Calculations on Ge incorporated on the Al sublattice (Ge_Al) in FeAl3 (P42/mnm, tetragonal) (lattice site 8j, frac. coords. 0.34 0.34 0.26, grown under conditions where the defect forms most readily) with r2SCAN with HSE06 band edges (remark: further charges may be stable) yield a formation energy with Fermi level in mid gap of 0.12 eV.
Calculations on N incorporated on the O sublattice (N_O) in AgAuIn2O4 (P-6m2, hexagonal) (Wyckoff 2h (1/3, 2/3, 0.34), μi from the host's decomposition phases) with r2SCAN with HSE06 band edges (remark: further charges may be stable) yield a formation energy with Fermi level in mid gap of 4.63 eV.
With HSE, we obtain for the H-N pair (H_i–N_i) in monoclinic HfO2 (P21/c, monoclinic) (remark: the host may rearrange around H_i–N_i(-4); H_i–N_i(-4) may not be converged; H_i–N_i can rearrange into a lower defect) a metastable transition level above valence band (-3/-4) of 3.01 eV and a metastable transition level below conduction band (-3/-4) of 2.68 eV.
Calculations on the (100) surface of Ba2La(CO3)3F (P21/m) (ending in 2 O over O) with r²SCAN yield an outer atoms move out from slab middle (O) of -0.13 Å.